Calculated properties

| compound | space group | case | theory | remark | result |
|---|---|---|---|---|---|
| Au2TiSc | Pmma, no. 51 | - | SevenNet-l3i5 (machine-learned potential) | without LO-TO splitting | maximum zone-center phonon frequency (no LO-TO splitting) 194 cm^-1 |
| AuTiZr | I4mm, no. 107 | - | DFT-PBEsol | - | bulk resistivity at room temperature 26 μΩ·cm |
| InHf2C MAX phase | - | pressurized to 8 GPa | DFT-PBEsol | - | atomic volume 16 Å^3/atom |
| Al2CuCo | P4/mmm, no. 123 | cell parameters taken from TiCuAl2 | DFT-PBEsol | - | near-Fermi-level density of states (DOS, window half-width ≈ 0.2 eV) 0.650 states/eV per atom; ⟨vF⟩ 4.280 10⁵ m/s; spin polarisation near the Fermi level -21.68 %; highest spin moment of any atom 0.440 Bohr magnetons |
| Ti2TaN3 | P6_3mc, no. 186 | cell parameters taken from TaW2N3 | DFT-PBEsol | - | near-Fermi-level density of states (DOS, window half-width ≈ 0.4 eV) 0.618 states/eV per atom; spin polarisation near the Fermi level -4.27 %; highest spin moment of any atom 0.290 Bohr magnetons |
| ordered Ga0.8Al0.2P | Imm2, no. 44 | - | DFT-PBEsol | - | ε(0) 12 |
| ordered In0.2Al0.8N | R-3m, no. 166 | (0001) biaxial strain, ε = -0.8% | DFT-r2SCAN | without LO-TO splitting | maximum zone-center phonon frequency (no LO-TO splitting) 830 cm^-1 |
| Sn4AgPd | P4/mmm, no. 123 | - | DFT-HSE06 | - | near-Fermi-level density of states (DOS, window half-width ≈ 0.2 eV) 0.367 states/eV per atom |
| Tl2SBr5Cl | I4mm, no. 107 | - | optPBE-vdW | - | atomic volume 31 Å^3/atom |
| HfLi2Br6 | R-3, no. 148 | - | DFT-PBEsol | - | harmonic average of the effective mass of holes over crystal directions 1.081 m0; Hill-averaged shear modulus GH 5.90 GPa; isotropic Young's modulus in the Voigt–Reuss–Hill (VRH) scheme 14.62 GPa; elastic constant C11 38.08 GPa; elastic constant C12 10.36 GPa; elastic constant C13 1.61 GPa |
| PdSiS3 | C2/m, no. 12 | uniaxial [010] strain of -1.5% | rVV10 | - | atomic volume 21 Å^3/atom |
| Cd4ZnSSe4 | Imm2, no. 44 | - | DFT (LDA) | - | atomic volume 26 Å^3/atom |
| AlOsO4 | P2_1/c, no. 14 | - | DFT (LDA) | doubtful: it includes the strain energy of another functional's geometry | ΔHf -2.2 eV per atom |
| Ni5V | F-43m, no. 216 | - | DFT-PBEsol | - | Voigt-Reuss-Hill Poisson ratio ν_VRH 0.287; polycrystalline longitudinal elastic wave velocity vl 6.657 km s⁻¹; vt (polycrystal) 3.641 km s⁻¹; Debye temperature ΘD from the average sound velocity 543.9 K |
| Pt2Hf3SSe9 | P3m1, no. 156 | - | r2SCAN+rVV10 | - | atomic volume 24 Å^3/atom |
| RhBaSbO6 | P312, no. 149 | - | DFT (LDA) | - | net spin moment 0.2 μB per atom |